We ran DFT (PBEsol) on vanadium substituting for Mo in rhombohedral Mo3S4 [R-3, #148] (1/12 substitution) (remark: doubtful: the moment doesn't fit the electron count, so bands are partly filled on this k-mesh) and found that its net spin magnetization integrated over the cell is 0.504 μB and its maximum atom-resolved spin moment is 0.222 μB. We ran SevenNet-0 (machine-learned potential) on tetragonal ScGeTaO6(100) surface [P42nm, #102] (4.6 Å slab) and found that its surface formation energy is 0.83 J m-2. We ran HISS on tetragonal ordered Hf0.5Ti1.5Mn [P4/mmm, #123] and found that its average volume per atom is 15.4 Å^3/atom. We ran HSEsol+SOC on an isolated sheet of monoclinic Sc2Sb2Se3Te3 [Cm, #8] (1-layer) (remark: doubtful) and found that its ionization potential (IP) is 5.03 eV. We ran r²SCAN+SOC on a neutral Cu-on-Al antisite in La2Cu3Al [P63/mmc] (36-atom cell) and found that its D(E) averaged from about 0.4 eV below to about 0.4 eV above EF is 0.509 states/eV per atom. When orthorhombic Y2Ni2Ga(010) surface [Immm, #71] (5.3 Å slab) is calculated with r²SCAN+rVV10, the surface formation energy is 1.59 J m-2. We ran HSE06 hybrid DFT on Te substituting for S (site 1 of 8) in monoclinic ordered Cd0.75Zn0.25S [Pm, #6] (12.5% Te-doped) and found that its unit-cell edge length a is 7.199 Å, its lattice parameter b is 4.123 Å, its lattice constant c is 13.73 Å, its average of the 4 shortest interatomic distances from the doping site is 2.729 Å and its relative change in mean atomic volume is 4.458 %. When the (11-20) surface of FrOsF6 [R-3] (8.1 Å film) is calculated with HSE06 hybrid DFT, the conduction band minimum below the vacuum level is 4.79 eV. We ran HSE06 hybrid DFT on the (100) surface of Pt4Cu5 [I4/mmm] (15.8 Å film) and found that its D(E) averaged from about 0.2 eV below to about 0.2 eV above EF is 0.429 states/eV per atom. When the neutral Mg self-interstitial in cubic rubidium magnesium trichloride [Pm-3m, #221] (cell size N_atoms = 40) is calculated with r²SCAN+rVV10, the calculated widest band gap in the vicinity of the Fermi level is 4.163 eV and the calculated highest occupied to lowest unoccupied eigenvalue gap is 0.795 eV. When a film with its surfaces parallel to the (11-20) planes of ordered YAs0.5Sb0.5 (ca. 8 Å thick, in the ordered crystal's own setting, outermost Y sites occupied by La) is calculated with HSE06 hybrid DFT, the calculated band gap is 0.00 eV. We ran GW (G0W0@r²SCAN) on a (110) film of InP (about 10 Å thick) and found that its calculated band gap is 1.94 eV. When hexagonal Ca3CoIn3Sn2 [P-62m, #189] is calculated with r²SCAN+rVV10, the D(E) averaged from about 0.4 eV below to about 0.4 eV above EF is 0.455 states/eV per atom. We ran r²SCAN+rVV10 on hexagonal BiSF(11-20) surface [P63mc, #186] (8.1 Å slab) and found that its surface formation energy is 0.56 J m-2. When gamma-H4NBr [P4/nmm, #129] is calculated with rev-vdW-DF2, the elastic stiffness coefficient c44 is 9.58 GPa and the Poisson's ratio νH in the Hill approximation is 0.228. We ran r2SCAN meta-GGA on Pd substituting for Ag (site 3 of 3) in rhombohedral Ag3Cu3Al [R3m, #160] (1/12 substitution) and found that its D(E) averaged from about 0.4 eV below to about 0.4 eV above EF is 0.272 states/eV per atom. When Ba2IrBiO6 [P-1] is calculated with DFT (PBEsol), the unit-cell edge length a is 5.918 Å, the lattice parameter b is 5.927 Å, the lattice constant c is 5.965 Å, the mass per unit volume is 8.528 g/cm^3, the average nearest-neighbor distance is 2.147 Å and the average distance from Ba to its 12 nearest neighbors is 2.997 Å. When a neutral Si-site vacancy in orthorhombic PuPd2Si2 [Fmmm, #69] (30-atom supercell, referenced to the pure elements) is calculated with SevenNet-l3i5 (machine-learned potential), the ΔEf is 0.89 eV. When a (100) film of YPd2Si2 (about 8 Å thick, with Au for the outermost Pd) is calculated with HSEsol, the calculated band gap is 0.00 eV. When a neutral Al-site vacancy (site 2 of 6) in monoclinic YInAl6N8 [Pm, #6] (cell size N_atoms = 32) is calculated with HSE06 hybrid DFT (remark: doubtful), the calculated widest band gap in the vicinity of the Fermi level is 1.540 eV. We ran PET-OMat-S (machine-learned potential) on Cr substituting for Fe in tetragonal FePt3 [P4/mmm, #123] (1/8 substitution) and found that its substitution energy E_sub is -0.09 eV. We ran PBEsol+D3 on a neutral Li antisite on the Au site in cubic Li2AuGe [F-43m, #216] (cell size N_atoms = 32) and found that its D(E) averaged from about 0.4 eV below to about 0.4 eV above EF is 0.253 states/eV per atom. When orthorhombic TaMoS2Se2 [Pmc21, #26] is calculated with N12, the D(E) averaged from about 0.4 eV below to about 0.4 eV above EF is 0.502 states/eV per atom. When cubic HfMo2 [Fd-3m, #227] is calculated with DFT (PBEsol), the D(E) averaged from about 0.4 eV below to about 0.4 eV above EF is 0.578 states/eV per atom. We ran r2SCAN meta-GGA on anti-B-sesquioxide-type trimagnesium dinitride [C2/m, #12] and found that its average volume per atom is 11.5 Å^3/atom. We ran r2SCAN meta-GGA on a neutral Co antisite on the Ti site in cubic Ti6Co7Al16 [Fm-3m, #225] (cell size N_atoms = 29) and found that its D(E) averaged from about 0.4 eV below to about 0.4 eV above EF is 0.490 states/eV per atom. We ran DFT-LDA on Mg substituting for Nb in cubic niobium(II) oxide [Pm-3m, #221] (1/12 substitution) and found that its D(E) averaged from about 0.4 eV below to about 0.4 eV above EF is 0.395 states/eV per atom. We ran DFT (PBEsol) on a neutral Hf-site vacancy in orthorhombic Hf2Pt2AlSb [Fdd2, #43] (24-atom supercell, referenced to the pure elements) and found that its ΔEf is 4.34 eV. We ran DFT (PBEsol) on Cl substituting for Te in monoclinic Hg3Se2Te [Cc, #9] (1/6 substitution) and found that its calculated highest occupied to lowest unoccupied eigenvalue gap is 0.000 eV. When Mn2Fe4PdPtCo4 [C2/m] is calculated with PBEsol+DMFT, the largest paramagnetic-state d-shell local moment at long times is 3.719 μB and the max. instantaneous d moment is 3.842 μB. We ran r2SCAN meta-GGA on a neutral O-site vacancy (4-fold site) in orthorhombic MnPt3O6 [Cmmm, #65] (cell size N_atoms = 30) (remark: not the ground state) and found that its mean radial shift ⟨Δr⟩ of the defect's first neighbours (negative if inward) is -0.056 Å and its maximum host-atom displacement is 0.290 Å. When ScInTiZnN [Pmmm] is calculated with DFT (PBEsol), the average volume per atom is 16.1 Å^3/atom.